Calculated properties

Formula, System, Functional, "d(N_ads–Mo_surf), shortest [angstrom]", Nitrogen–hydrogen bond length in the adsorbate [angstrom], d_N–N of the adsorbed species [angstrom]
N₂H₄ on Mo(110) with 3.6 preadsorbed PF₃ per nm², 1.12 nm² cell, rev-vdW-DF2, 2.27, 1.03, 1.48